Calculated properties

C12H15NO4S in P-1; r2SCAN+rVV10; quadrupole coupling size (S) 9.12 MHz; highest NQR line (S) 4.59 MHz
SrZnBe2F8 in C2/m; r2SCAN meta-GGA; quadrupole coupling size (Zn) 15.7 MHz; highest NQR line (Zn) 4.55 MHz; field gradient Vzz (Be) -0.141 ×10²¹ V/m²; field gradient's asymmetry (Be) 0.12; quadrupole coupling size (Be) 0.181 MHz; highest NQR line (Be) 0.091 MHz
Cs<sub>2</sub>CaYbAs<sub>2</sub> in P-4m2, No. 115; r2SCAN+rVV10; quadrupole coupling size (Ca) 2.36 MHz; highest NQR line (Ca) 0.506 MHz; field gradient Vzz (As) 2.89 ×10²¹ V/m²; field gradient's asymmetry (As) 0.08; quadrupole coupling size (As) 21.8 MHz; highest NQR line (As) 10.9 MHz
KCoO<sub>2</sub> in P4/nmm, No. 129; r2SCAN+U; quadrupole coupling size (Co) 129 MHz; highest NQR line (Co) 27.7 MHz
NbMnAl<sub>2</sub> in P4/mmm, No. 123; r2SCAN meta-GGA; quadrupole coupling size (Mn) 37.6 MHz; highest NQR line (Mn) 11.3 MHz; field gradient Vzz (Al) -1.92 ×10²¹ V/m²; field gradient's asymmetry (Al) 0.00; quadrupole coupling size (Al) 6.81 MHz; highest NQR line (Al) 2.04 MHz
InSnVCl<sub>6</sub> in P312, No. 149; r2SCAN+U+rVV10; quadrupole coupling size (Cl) 16.8 MHz; highest NQR line (Cl) 8.81 MHz
La<sub>2</sub>MgRh<sub>3</sub>P<sub>4</sub> in P-4m2, No. 115; r2SCAN meta-GGA; quadrupole coupling size (Mg) 0.717 MHz; highest NQR line (Mg) 0.215 MHz
Ba(AsF<sub>6</sub>)(BF<sub>4</sub>) in Pnma, No. 62; r2SCAN meta-GGA; quadrupole coupling size (B) 0.037 MHz; highest NQR line (B) 0.020 MHz; field gradient Vzz (As) -2.97 ×10²¹ V/m²; field gradient's asymmetry (As) 0.03; quadrupole coupling size (As) 22.4 MHz; highest NQR line (As) 11.2 MHz
K<sub>2</sub>NaYBr<sub>6</sub> in P2<sub>1</sub>/c, No. 14; r2SCAN+rVV10; quadrupole coupling size (Na) 0.420 MHz; highest NQR line (Na) 0.229 MHz; field gradient Vzz (Y) 0.82 ×10²¹ V/m²; field gradient's asymmetry (Y) 0.42
TlYMgCl6 in P-31c; r2SCAN+rVV10; quadrupole coupling size (Mg) 0.563 MHz; highest NQR line (Mg) 0.169 MHz; field gradient Vzz (Cl) -4.45 ×10²¹ V/m²; field gradient's asymmetry (Cl) 0.22; quadrupole coupling size (Cl) 8.80 MHz; highest NQR line (Cl) 4.43 MHz
NaVO<sub>2</sub> in C2/m, No. 12; r2SCAN+U; quadrupole coupling size (V) 8.05 MHz; highest NQR line (V) 1.57 MHz; field gradient Vzz (O) -0.72 ×10²¹ V/m²; field gradient's asymmetry (O) 0.23; quadrupole coupling size (O) 0.448 MHz; highest NQR line (O) 0.133 MHz
Li<sub>2</sub>SrCdCl<sub>6</sub> in C2/c, No. 15; r2SCAN+rVV10; quadrupole coupling size (Sr) 25.3 MHz; highest NQR line (Sr) 4.20 MHz; field gradient Vzz (Cd) 5.53 ×10²¹ V/m²; field gradient's asymmetry (Cd) 0.79
In<sub>2</sub>GaBi<sub>2</sub> in Ibam, No. 72; r2SCAN+rVV10; quadrupole coupling size (Ga) 14.2 MHz; highest NQR line (Ga) 7.98 MHz; field gradient Vzz (Bi) -15.3 ×10²¹ V/m²; field gradient's asymmetry (Bi) 0.68; quadrupole coupling size (Bi) 156 MHz; highest NQR line (Bi) 24.9 MHz
Sc<sub>2</sub>ZrCo<sub>4</sub>Ge<sub>4</sub> in Immm, No. 71; r2SCAN meta-GGA; quadrupole coupling size (Zr) 6.73 MHz; highest NQR line (Zr) 1.91 MHz; field gradient Vzz (Co) 3.51 ×10²¹ V/m²; field gradient's asymmetry (Co) 0.89; quadrupole coupling size (Co) 35.6 MHz; highest NQR line (Co) 6.98 MHz
La<sub>2</sub>Co<sub>2</sub>Cu in Immm, No. 71; r2SCAN meta-GGA; quadrupole coupling size (Co) 28.2 MHz; highest NQR line (Co) 5.90 MHz; field gradient Vzz (Cu) -7.82 ×10²¹ V/m²; field gradient's asymmetry (Cu) 0.10; quadrupole coupling size (Cu) 41.6 MHz; highest NQR line (Cu) 20.8 MHz
BiAsN in C2/m; r2SCAN+rVV10; quadrupole coupling size (As) 8.57 MHz; highest NQR line (As) 4.66 MHz; field gradient Vzz (N) -11.3 ×10²¹ V/m²; field gradient's asymmetry (N) 0.02; quadrupole coupling size (N) 5.58 MHz; highest NQR line (N) 4.22 MHz
BaMg2Au4Al in R-3m; r2SCAN meta-GGA; quadrupole coupling size (Mg) 4.66 MHz; highest NQR line (Mg) 1.40 MHz; field gradient Vzz (Al) 0.58 ×10²¹ V/m²; field gradient's asymmetry (Al) 0.00; quadrupole coupling size (Al) 2.06 MHz; highest NQR line (Al) 0.617 MHz
RbLiFe<sub>2</sub>Br<sub>8</sub> in C2/m, No. 12; r2SCAN+U+rVV10; quadrupole coupling size (Li) 0.031 MHz; highest NQR line (Li) 0.017 MHz; field gradient Vzz (Fe) -1.56 ×10²¹ V/m²; field gradient's asymmetry (Fe) 0.20
CaLa<sub>2</sub>SbN in P4/mmm, No. 123; r2SCAN+rVV10; quadrupole coupling size (La) 155 MHz; highest NQR line (La) 33.3 MHz; field gradient Vzz (Sb) -6.45 ×10²¹ V/m²; field gradient's asymmetry (Sb) 0.00; quadrupole coupling size (Sb) 84.7 MHz; highest NQR line (Sb) 25.4 MHz
La<sub>2</sub>Rh<sub>4</sub>GaSi<sub>3</sub> in P-4m2, No. 115; r2SCAN meta-GGA; quadrupole coupling size (Ga) 9.70 MHz; highest NQR line (Ga) 4.85 MHz
CaScGe<sub>2</sub> in Amm2, No. 38; r2SCAN meta-GGA; quadrupole coupling size (Sc) 4.51 MHz; highest NQR line (Sc) 0.959 MHz
Pd<sub>8</sub>CuAl<sub>2</sub> in C2/m, No. 12; r2SCAN meta-GGA; quadrupole coupling size (Al) 3.78 MHz; highest NQR line (Al) 1.11 MHz
CuIn2PS2 in I-4m2; r2SCAN meta-GGA; quadrupole coupling size (In) 74.0 MHz; highest NQR line (In) 11.3 MHz; field gradient Vzz (P) 1.30 ×10²¹ V/m²; field gradient's asymmetry (P) 0.00; field gradient Vzz (S) -6.02 ×10²¹ V/m²; field gradient's asymmetry (S) 0.96
Mg<sub>14</sub>GaSb in Amm2, No. 38; r2SCAN meta-GGA; quadrupole coupling size (Sb) 54.8 MHz; highest NQR line (Sb) 15.7 MHz
KPuO<sub>2</sub> in R-3m, No. 166; r2SCAN+U; quadrupole coupling size (O) 0.400 MHz; highest NQR line (O) 0.110 MHz
Gd<sub>3</sub>NiPdAgIn<sub>3</sub> in P-6, No. 174; r2SCAN meta-GGA; quadrupole coupling size (Ni) 11.0 MHz; highest NQR line (Ni) 5.48 MHz; field gradient Vzz (Pd) 14.1 ×10²¹ V/m²; field gradient's asymmetry (Pd) 0.00; quadrupole coupling size (Pd) 225 MHz; highest NQR line (Pd) 67.4 MHz
EuP6N12H4 in Fmm2; r2SCAN meta-GGA; quadrupole coupling size (H) 0.233 MHz; highest NQR line (H) 0.185 MHz
ScCoGe<sub>3</sub> in Cmmm, No. 65; r2SCAN meta-GGA; quadrupole coupling size (Co) 31.7 MHz; highest NQR line (Co) 6.79 MHz
Rb<sub>2</sub>Sr<sub>2</sub>TeO<sub>6</sub> in C2/m, No. 12; r2SCAN meta-GGA; quadrupole coupling size (Sr) 81.2 MHz; highest NQR line (Sr) 13.4 MHz; field gradient Vzz (Te) 1.51 ×10²¹ V/m²; field gradient's asymmetry (Te) 0.31
CaPd8Zn4 in I4/mmm; r2SCAN meta-GGA; quadrupole coupling size (Zn) 10.4 MHz; highest NQR line (Zn) 3.10 MHz
Mn<sub>2</sub>CoInN in P4/mmm, No. 123; r2SCAN meta-GGA; quadrupole coupling size (Co) 56.8 MHz; highest NQR line (Co) 11.7 MHz; field gradient Vzz (In) -2.36 ×10²¹ V/m²; field gradient's asymmetry (In) 0.35; quadrupole coupling size (In) 44.0 MHz; highest NQR line (In) 7.26 MHz
C<sub>16</sub>H<sub>12</sub>BrNO<sub>3</sub> in P2<sub>1</sub>, No. 4; r2SCAN+rVV10; quadrupole coupling size (Br) 542 MHz; highest NQR line (Br) 272 MHz